SevenNet-l3i5+D3(BJ) (machine-learned potential) predicts that a 2D sheet of In6Se5S [Cm] (1L) has an energy of cleavage of 0.3 J/m2.

HSE06 gives the (100) surface of gamma-P3N5 [Imm2] (5.2 Å film) a calculated direct band gap of 2.351 eV.

PET-OMAD-S (machine-learned potential) gives LiAg3Se2 [C2/m] a formation energy of -0.3 eV atom⁻¹.

LAK gives Vac_Mg^× (next to 12 Cu and 4 Mg) in Mg3CdCu8 [P-4m2] (cell size N_atoms = 24) a density of states within about 0.4 eV of the Fermi energy of 0.347 states/eV per atom.

PBE predicts that the (111) face of CaF2-type CoSi2 (18.6 Å thick layer) has an average nearest-neighbour interatomic distance of 2.311 Å, a film thickness measured between the outermost atomic centers of 16.88 Å and a shortest nearest-neighbor distance of 2.292 Å.

r2SCAN gives the (010) face of HgP4 [P21/c] (13.0 Å thick layer) a calculated direct band gap of 0.666 eV.

HSE06@PBE predicts that SnSi3O8 [Cmmm] has a calculated widest gap in the density of states around E_F of 5.044 eV and a calculated highest occupied to lowest unoccupied eigenvalue gap of 5.044 eV.

PBE predicts that SiGeO4 [C2221] has an atomic volume of 15 Å^3/atom.

PBEsol gives Fe3Ni [Fm-3m] (remark: doubtful: the cell and its end members may not have kept one structure) a mixing energy relative to Fe and Ni in the Im-3m structure of 31.33 meV/atom.

PBE gives the (110) surface of TiNbSi4 [F222] (4.2 Å film) a workfunction of 4.1 eV.

PET-MAD-S 1.6 (machine-learned potential) gives PbHg2Zn3Se6 [Cm] a Debye temperature from elastic constants of 142.5 K.

PBE predicts that the (110) face of Au2CuSn [P4mm] (10.1 Å thick layer) (remark: doubtful: it includes the strain energy of another functional's geometry) has a surface energy of 0.6 J/m2.

MACE-MPA-0 (machine-learned potential) gives TiMoPt2Ni2 [Cm] a bulk modulus K of 231 GPa.

PBEsol gives a (0001)-oriented slab of TaSi2 (about 9 Å thick, with tin in place of the outermost silicon) an average nearest-neighbour interatomic distance of 2.615 Å, a thickness between the outermost atoms of 8.910 Å and a distance from a substituted site to the nearest host atom in the film of 2.740 Å.

PBE+D3(BJ) gives Bi substituting for Te (next to 1 Mo and 2 W) in W3MoSe4Te4 [Pmm2] (12.5% Bi) a calculated widest gap in the density of states around E_F of 0.562 eV and a calculated highest occupied to lowest unoccupied eigenvalue gap of 0.000 eV.

PBE gives the (11-20) face of WC-type NbN [P-6m2] (4.4 Å thick layer) a workfunction of 3.8 eV. Measurements on NbN (phase not stated) find a work function of 3.92 eV.

HSE06@PBE predicts that a 2D sheet of InNbP2Br2 [Pm] (1L) has a valence band maximum below the vacuum level of 6.0 eV.

PBE predicts that GaZn [Fmm2] has a density of states within about 0.4 eV of the Fermi energy of 0.309 states/eV per atom.

WC predicts that Ge_C (next to 6 Ta) in TiTa3Al2C2 [P3m1] (sublattice concentration 1/8) has a density of states within about 0.4 eV of the Fermi energy of 0.380 states/eV per atom.

PBEsol+D3(BJ) predicts that In4GaAs5 [Imm2] has a formation energy of -0.2 eV atom⁻¹.

PET-OMAD-S (machine-learned potential) predicts that a 2D sheet of Si3AsP2 has a mixing enthalpy ΔH_mix with respect to SiP and SiAs in the same 2D structure of 3.729 meV/atom.

LDA gives the (11-20) surface of wurtzite SiGe [P63mc] (5.9 Å film, hydrogen-capped) a calculated direct band gap of 2.525 eV.

PBE gives a neutral Ge vacancy (next to 2 S and 1 Se) in a sheet of Ge2SSe (32-atom cell) a workfunction of 5.0 eV.

PBE predicts that Ni3Ag3Sn2 [P-4m2] has a lattice parameter along the a axis of 4.320 Å and a c of 6.837 Å.